First-principles data

DFT (r2SCAN) predicts that the (11-23) surface of K4Ta3NbO12 (R-3m) has a specific surface energy of 1.30 J/m2.